DFT results

Compound & Symmetry & System & Functional & Remark & Result \\
\hline
BO4Sb & I-4, No. 82 & (100) surface, 12.0 Å film & MACE-MPA-0 (machine-learned potential) & - & surface energy per unit area 1.05 J/m2 \\
AlN5Sc3Y & R3m, No. 160 & neutral N(i), 30-atom cell, from the pure elements & SevenNet-0+D3(BJ) (machine-learned potential) & - & formation enthalpy 1.66 eV \\
AlInO3 & R3c & - & PBEsol+D3(BJ) & - & longitudinal sound velocity v_l (polycrystalline) 7.140 km/s; shear sound speed (polycrystalline) 4.117 km/s; Debye temperature Θ_D from the average sound velocity 630.4 K \\
AsGa3PSb & P3m1, No. 156 & (11-20) surface, 6.1 Å film & PBE+D3(BJ) & doubtful: it includes the strain energy of another functional's geometry & surface energy per unit area 0.80 J/m2 \\